Calculated properties

r2SCAN run on Ag5Cl2F3 (C2/m) finished: distance to the next valence band = 0.01 eV
r2SCAN+rVV10 run on ordered Cs0.6Na0.4Br (Immm) finished: distance to the next valence band = 0.01 eV
r2SCAN run on NaNdP2S6 (P-1) finished: distance to the next valence band = 0.02 eV
r2SCAN+rVV10 run on BiTeAt (P3m1) finished: distance to the next valence band = 0.48 eV
r2SCAN+rVV10 run on C15H10BrFO2S (P-1) finished: distance to the next valence band = 0.01 eV
r2SCAN+rVV10 run on ordered LiSr0.5Ca0.5Bi (P-3m1) finished: distance to the next valence band = 0.29 eV
r2SCAN run on Li5AgS3 (C2/c) finished: distance to the next valence band = 0.06 eV
r2SCAN+rVV10 run on RbLi2AcBr6 (R-3) finished: distance to the next valence band = 0.00 eV